compound & symmetry & method & electronic permittivity by r2SCAN \\
\hline
orthorhombic Cs3RbO4 & Pmm2 & r2SCAN & 2.92 \\
orthorhombic BiSrO2Br & Cmcm & r2SCAN & 4.09 \\
orthorhombic BaGeN2 & Cmce & r2SCAN & 5.33 \\
monoclinic lithium niobium oxide Li3NbO4 & C2 & r2SCAN & 4.07 \\
Zn3TeO6 & R3 & r2SCAN & 4.24 \\
Ac2NbO4N & Pnma & r2SCAN & 4.93 \\
monoclinic calcium tin oxide Ca2Sn3O8 & C2/m & r2SCAN & 3.44 \\
orthorhombic Li2SiO3 & Cmc2_1 & r2SCAN & 2.56 \\
CdSb2O4 & C2/m & r2SCAN & 4.86 \\
hexagonal KAs4O6Cl & P6/mmm & r2SCAN & 3.53 \\
monoclinic strontium lanthanum bromide SrLaBr5 & Cc & r2SCAN & 3.75 \\
trigonal K3Cl2F5 & P-3m1 & r2SCAN & 1.99 \\
monoclinic KSiPTe & Cc & r2SCAN & 6.07 \\
trigonal GaSbCl & P-3m1 & r2SCAN & 7.76 \\
rhombohedral rubidium sodium iodide RbNaI2 & R-3m & r2SCAN & 2.90 \\
orthorhombic Pb2BrCl3 & Pmc2_1 & r2SCAN & 5.05 \\